Simulation summary

compound	symmetry	method	remark	result
Au–a-Al$_{2}$O$_{3}$ interface	-	r2SCAN with HSE06 band edges	a learned potential made the glass; doubtful	p-type barrier height 3.17 eV
SnO$_{2}$(101) covered by MgPSe$_{3}$(0001)	-	r2SCAN+rVV10	-	work of separation per unit area 0.366 J m⁻²; smallest cross-interface atomic separation 1.66 Å; interfacial dipole -0.314 eV
monolayer WS$_{2}$/NbN(100) interface	-	r2SCAN+rVV10	-	W$_{ad}$ (unrelaxed) 1.01 J m⁻²; interfacial spacing 2.82 Å; WF of the contact 3.21 eV; sheet-induced vacuum level shift 0.902 eV
NdAu2Al2	P4/nmm	r2SCAN	-	bulk modulus K 109 GPa
NiSi(111) covered by PtIn$_{2}$(110)	-	r2SCAN+rVV10	-	work of separation per unit area 2.41 J m⁻²; smallest cross-interface atomic separation 2.37 Å; work function difference (PtIn$_{2}$ minus NiSi) -0.0505 eV
PdAs2	Pa-3	r2SCAN	-	E$_{form}$ -0.3 eV atom⁻¹
2D heterostructure AlOCl/HfS$_{2}$	-	HSE06 with r2SCAN's spin-orbit shift	-	theoretical E$_{g}$(HfS$_{2}$) 2.01 eV; theoretical E$_{g}$(AlOCl) 7.51 eV
InN(11$\bar{2}$0) covered by BP(111)B	-	r2SCAN+rVV10	-	work of separation per unit area 2.22 J m⁻²; smallest cross-interface atomic separation 1.34 Å; interfacial dipole 0.261 eV
Al$_{4}$CO$_{4}$(110) covered by Nb(110), fit 2	-	r2SCAN+rVV10	-	smallest cross-interface atomic separation 2.11 Å; interfacial dipole 0.406 eV
Pnma NiGe(001) on Pna21 CdP2(100)	-	r2SCAN+rVV10	this method failed a lab check: work of separation	work of separation per unit area 1.40 J m⁻²
SrZn$_{2}$P$_{2}$(10$\bar{1}$1)/MgS(100) stack	-	r2SCAN+rVV10 with HSE06 band edges	-	valence band discontinuity ΔE$_{v}$ (positive if higher in SrZn$_{2}$P$_{2}$) 1.91 eV; conduction band discontinuity ΔE$_{c}$ (positive if higher in SrZn$_{2}$P$_{2}$) -0.484 eV
P63/mmc TaS2(0001) on Cmc21 Sr2Nb2O7(010)	-	r2SCAN+rVV10	this method failed a lab check: work of separation	work of separation per unit area 0.388 J m⁻²
Hf$_{2}$Si(001) covered by Au(100)	-	r2SCAN+rVV10	-	work of separation per unit area 4.47 J m⁻²; smallest cross-interface atomic separation 2.79 Å; work function difference (Au minus Hf$_{2}$Si) 0.833 eV
Ge$_{4}$As$_{2}$Te$_{7}$(0001) covered by LaOS(110)	-	r2SCAN+rVV10	-	work of separation per unit area 0.398 J m⁻²; smallest cross-interface atomic separation 3.12 Å; interfacial dipole -0.710 eV
Cu$_{2}$O(111) covered by InS(101)	-	r2SCAN+rVV10	-	work of separation per unit area 1.28 J m⁻²; smallest cross-interface atomic separation 2.17 Å; interfacial dipole -0.225 eV
SrSiO$_{3}$(10$\bar{1}$) covered by Ge$_{2}$Sb$_{2}$Te$_{5}$(0001)	-	r2SCAN+rVV10	-	work of separation per unit area 0.315 J m⁻²; smallest cross-interface atomic separation 3.03 Å; interfacial dipole 0.106 eV
LiCoO2 (10-14)/SrGeTeO6 (11-20), lattice match 2	-	r2SCAN+rVV10 with HSE06 band edges	-	valence band discontinuity ΔE$_{v}$ (positive if higher in LiCoO$_{2}$) 1.80 eV; conduction band discontinuity ΔE$_{c}$ (positive if higher in LiCoO$_{2}$) 0.802 eV
monolayer GeSe on As(0001)	-	r2SCAN+rVV10	-	W$_{ad}$ (unrelaxed) 0.345 J m⁻²; interfacial spacing 3.20 Å; WF of the contact 4.48 eV; sheet-induced vacuum level shift 0.0240 eV
CaNb$_{2}$O$_{6}$(100) covered by Al(110)	-	r2SCAN+rVV10	this method failed a lab check: work of separation	work of separation per unit area 0.363 J m⁻²
monolayer HfS$_{2}$/Ta(110) interface	-	r2SCAN+rVV10	the sheet didn't stay whole	W$_{ad}$ (unrelaxed) 2.82 J m⁻²; interfacial spacing 1.95 Å; WF of the contact 4.99 eV; sheet-induced vacuum level shift -0.0153 eV
Ir$_{2}$Si	Pnma	r2SCAN	-	shear modulus μ 118 GPa; E-modulus 313 GPa
Fd-3m C(110) on F-43m ZnS(110)	-	r2SCAN+rVV10	-	smallest cross-interface atomic separation 1.87 Å
rock-salt BiSc	Fm$\bar{3}$m	r2SCAN+rVV10	-	total magnetic moment per atom 0.0 μ_B/atom
Al(111) on top of Ca$_{2}$Nb$_{2}$O$_{7}$(110)	-	r2SCAN+rVV10 with HSE06 band edges	this method failed a lab check: a barrier's change between two metals on one substrate	n-type barrier height 0.335 eV; p-type barrier height 2.59 eV